First-principles data

| Formula | Symmetry | Case | Method | Remark | Result | observed |
|---|---|---|---|---|---|---|
| HfMn4P2 | P4_2/mnm | - | GGA-PBEsol | - | lattice constant a 6.766 Å; lattice constant c 3.608 Å; density 9.252 g/cm³; mean distance to the nearest neighbour 2.283 Å; shortest distance between two atoms 2.210 Å | - |
| Mg5Sc4 | I4/mmm | (110) surface, 13.3 Å film | HSE | - | work function 3.25 eV | - |
| CdCoOS | P4/nmm | (100) surface, 11.2 Å film | HSE | - | largest spin moment on one atom 2.487 μB | - |
| 6H-BaRuO3 | P63/mmc | K substituting for Ba (site 1 of 2), 1 in 6 | optPBE-vdW | - | substitution energy 2.85 eV | - |
| Pd6HfGe4 | P-6m2 | - | r²SCAN | - | energy of formation -0.52 eV/atom | - |
| Zr2TaRh | P4/mmm | point defect W_{Ta}, 1 in every 8 substituted | GGA-PBEsol | - | substitution energy 0.06 eV | - |
| Ba3NbFe2O9 | P-3m1 | - | HSE | doubtful: the average over energy may be far from the value at the Fermi level itself, and can even change the other way | density of states within about 0.4 eV of the Fermi level 0.096 states/eV per atom; spin polarisation near the Fermi level 100 % | - |
| Li2CaI4 (0 1 0) surface | C2/m | film thickness 11.4 Å | HISS+SOC | doubtful: it includes the strain energy of another functional's geometry | surface energy 0.22 J/m2 | - |
| Hf5TiN6 | P-6m2 | neutral Ti-on-Hf antisite (site 1 of 3), 48-atom cell, from the pure elements | r²SCAN+SOC | doubtful: it includes the strain energy of another functional's geometry | defect formation energy 0.24 eV | - |
| FeIr3 | Pm-3m | - | HSE | - | density of states within about 0.4 eV of the Fermi level 0.627 states/eV per atom; spin polarisation near the Fermi level 1.75 % | - |
| FrTl3I4 | Cmmm | point defect V_{Tl}^0 (site 2 of 2), 32-atom supercell, referenced to the pure elements | r²SCAN | - | defect formation energy 2.06 eV | - |
| Sn4Hg2Se2STe3 | Pm | - | SCAN+rVV10 | - | onset of strong absorption (10 per μm) 1.133 eV; reflectance at 589 nm 50.84 %; refractive index at 589 nm 3.695; extinction coefficient at 589 nm 2.832; refractive index at 193 nm 1.298; extinction coefficient at 193 nm 1.731 | - |
| TaIrAl | P-62m | - | MVS | - | density of states within about 0.2 eV of the Fermi level 0.348 states/eV per atom | - |
| Sc2S3 (0 1 0) surface | C2/c | film thickness 10.8 Å | N12 | - | theoretical smallest direct gap 1.712 eV | bulk Sc2S3 (Fddd): band gap = 2.8 eV |
| La3CoBi | R-3m | point defect Al_{Co}, 1 in every 7 substituted | PET-OMat-S (machine-learned potential) | - | substitution energy 2.02 eV | - |
| Lu2Cu2SrPbSe6 | Amm2 | - | WC | - | energy of formation -1.30 eV/atom | - |
| PtCu4 (1 1 0) surface | I4/mmm | film thickness 7.7 Å | HSE | doubtful: it includes the strain energy of another functional's geometry | surface energy 1.56 J/m2 | - |
| CsBiNb2O7 | Pmc21 | S substituting for O (site 4 of 4), 3.57% S | HSE | - | theoretical widest gap near the Fermi level 3.156 eV; theoretical gap between filled and empty levels 3.156 eV | - |
| Sc4In3AlN8 | R3m | point defect Hf_{Sc} (site 1 of 4), x_Hf = 8.33% | HSE | doubtful: the k-mesh, or the interpolation on it, may be too coarse | theoretical widest gap near the Fermi level 2.004 eV | - |
| W5Mo3 | P4/mmm | neutral W vacancy (site 1 of 3), 32-atom cell, Mo-rich | OFR2 | doubtful: it includes the strain energy of another functional's geometry | defect formation energy 3.22 eV | - |
| Sc3Zn2Ga | P-3m1 | (11-20) surface, 9.3 Å film | HSE12s | doubtful: it includes the strain energy of another functional's geometry | surface energy 1.43 J/m2 | - |
| Cs3Au2I | C2/c | - | HSE | - | energy of formation -0.75 eV/atom | - |
| orthorhombic GeSe | - | point defect S_{Se}, 1 in every 16 substituted | r²SCAN+rVV10 | - | lattice constant a 10.97 Å; lattice constant b 3.781 Å; lattice constant c 4.558 Å; mean distance from the doped site to its 3 nearest neighbours 2.437 Å; change in volume per atom -0.572 % | - |
| BaLa4 | I4/mmm | point defect Ba_{i}^0, 25-atom cell, La-rich growth conditions | r²SCAN | - | defect formation energy 0.98 eV | - |